DFT results

According to PBEsol, ordered Zr0.5Ti0.5Fe (P4/mmm) has a θ_D from elastic constants of 435.1 K. At the PBEsol level, SnPtSe (Pca2_1) shows a θ_D from elastic constants of 288.3 K. According to r2SCAN, Bi2Au2AgK2Fr (C2/m) has a θ_D from elastic constants of 119.5 K. At the HSE06 level, Cd3BeTe3Se (R3m) shows a θ_D from elastic constants of 200.0 K. According to r2SCAN, ZnZr2N (Cmcm) has a θ_D from elastic constants of 488.4 K. At the MACE-MPA-0 (machine-learned potential) level, Lu4Sr2BaO9 (R3) shows a θ_D from elastic constants of 369.3 K. At the PET-OMAD-S (machine-learned potential) level, Al2Ga3N2P3 (Cm) shows a θ_D from elastic constants of 498.4 K. At the PET-MAD-S 1.6 (machine-learned potential) level, Sc6P3Sb2Bi (C2/m) shows a θ_D from elastic constants of 382.2 K. According to PET-OMat-S+D3(BJ) (machine-learned potential), Ga2CaBa2P4 (C2/m) has a θ_D from elastic constants of 292.3 K. At the r2SCAN level, Au3RuLa4 (Pmm2) shows a θ_D from elastic constants of 161.8 K. According to r2SCAN, Hf4SiC2 (Cmcm) has a θ_D from elastic constants of 416.9 K. At the PBEsol level, Sr4IrPd (C2/c) shows a θ_D from elastic constants of 140.3 K. According to PBEsol, YPtGa4 (Cmcm) has a θ_D from elastic constants of 281.3 K. According to HSE06, GaIr2Hf (Fmmm) has a θ_D from elastic constants of 341.5 K. At the r2SCAN level, Ga3InAs2Sb2 (Cm) shows a θ_D from elastic constants of 271.1 K. At the MACE-MPA-0 (machine-learned potential) level, Ga3InZn4Zr8 (Immm) shows a θ_D from elastic constants of 311.7 K. At the PBEsol level, NbAgSe3 (Cmcm) shows a θ_D from elastic constants of 257.1 K. According to PBEsol, NiMoNb2 (P4/mmm) has a θ_D from elastic constants of 353.3 K. According to PET-OMat-S (machine-learned potential), CuZnRh2Ti2 (C2/m) has a θ_D from elastic constants of 339.8 K. At the PBEsol level, BiRuAs (P2_1/c) shows a θ_D from elastic constants of 240.5 K. At the PET-MAD-S 1.6 (machine-learned potential) level, Al8AsP3Sb4 (R-3m) shows a θ_D from elastic constants of 348.3 K. At the SevenNet-0 (machine-learned potential) level, BiLaK2Se4 (P2/m) shows a θ_D from elastic constants of 180.9 K. According to PBEsol, CuBaSbTe3 (P2_1/m) has a θ_D from elastic constants of 186.6 K. According to SevenNet-0 (machine-learned potential), LaLu2NbO7 (Cmcm) has a θ_D from elastic constants of 423.8 K.